At the PBEsol level, HfFeCd4 (F-43m) (at the lattice parameters of HfFeZn4) shows a mean nearest-neighbour (NN) spacing of 2.577 Å and an average distance from the Cd site to its 6 nearest neighbors of 2.441 Å.